Simulation summary

Calculations on Al<sub>4</sub>PAs<sub>3</sub> (R3m, No. 160) with DFT (PBEsol) yield an electron effective mass m* of 0.32 m0.
With LAK, we obtain for HgRuMo (I4mm, No. 107) a DOS near E<sub>F</sub> (about ±0.2 eV) of 0.694 states/eV per atom and an average v<sub>F</sub> of 3.802 10⁵ m/s.
With SOGGA, we obtain for LaRa<sub>2</sub>PO<sub>6</sub> (Fm-3m, No. 225) a formation energy per atom of -2.77 eV/atom.
Calculations on Mg2PtZn (P4/mmm) with PET-MAD-S 1.6 (machine-learned potential) yield a bulk modulus B<sub>0</sub> of 90 GPa.
With optB88-vdW, we obtain for TaHf<sub>3</sub>CN<sub>3</sub> (Pmm2, No. 25) a formation energy per atom of -1.61 eV/atom.
With HISS, we obtain for Cr<sub>3</sub>VS<sub>6</sub> (R-3, No. 148) (remark: not the ground state) a directional harmonic mean hole mass ⟨1/m<sub>h</sub>*⟩⁻¹ of 0.512 m0 and a max. atomic spin moment m<sub>s</sub> of 3.020 μB.
With hybrid DFT (HSE06), we obtain for Pb4SeTe3 (P4/mmm) (-1.5% biaxial strain in the (110) plane) a calculated band-gap energy of 0.67 eV.
Calculations on ZnBiBr (Cmcm) with rVV10 yield a V/N of 32.3 A^3/atom.
Calculations on TiPtS2Se2 (P-3m1) (at 6 GPa) with r²SCAN+D3(BJ) yield a lattice parameter a of 3.492 Å, a unit cell dimension c of 10.28 Å, a ρ of 7.111 g/cm^3, a nearest-neighbor distance averaged over all atoms of 2.440 Å, a d<sub>min</sub>(Se–first shell) of 2.518 Å and a longest Se–X distance (X = first-shell neighbor) of 2.518 Å.
With HSE06+D3(BJ), we obtain for Zr<sub>3</sub>S<sub>2</sub>SeTe<sub>3</sub> (Cm, No. 8) (at 6 GPa) a calculated band-gap energy of 0.00 eV.
Calculations on In<sub>3</sub>Zn<sub>3</sub>As<sub>2</sub>PTe<sub>3</sub> (Cm, No. 8) with DFT (PBEsol) yield a formation energy per atom of -0.29 eV/atom.
With DFT (LDA), we obtain for BaClBr (R-3m) a V/N of 32.8 A^3/atom.
With vdW-DF2, we obtain for MoTiSi<sub>2</sub>C<sub>4</sub> (P3m1, No. 156) a single-crystal elastic constant C33 of 322.9 GPa, a single-crystal elastic constant C44 of 65.30 GPa, a VRH Poisson's ratio of 0.281, a polycrystalline longitudinal sound velocity of 8.291 km s⁻¹, a speed of sound (shear waves, polycrystal) of 4.578 km s⁻¹ and an elastic-constant Debye temperature T<sub>D</sub> of 656.5 K.
Calculations on NaGeSb (P3m1, No. 156) with DFT (PBEsol) yield a lowest zone-centre optic mode frequency (negative when imaginary) of 82.49 cm^-1.
With AM05, we obtain for TiPdCuIn (F-43m) a formation energy per atom of -0.39 eV/atom.
With PET-MAD-S 1.6 (machine-learned potential), we obtain for Ge<sub>6</sub>S<sub>2</sub>Te<sub>3</sub>Se (Cm, No. 8) a formation energy per atom of -0.09 eV/atom.